First-principles data

| compound | symmetry | case | functional | strain energy per atom [meV/atom] | uniaxial stress (+ tensile, − compressive) [GPa] |
|---|---|---|---|---|---|
| BiSbTe3 | R3m, #160 | +1.5% strain along [1-100], no Poisson relaxation | PBE+D4 | 1.847 | 1.166 |
| ilmenite-type ZnTiO3 | R-3, #148 | +2.4% [11-20] uniaxial strain | PET-MAD-S 1.6 (machine-learned potential) | 3.807 | 4.925 |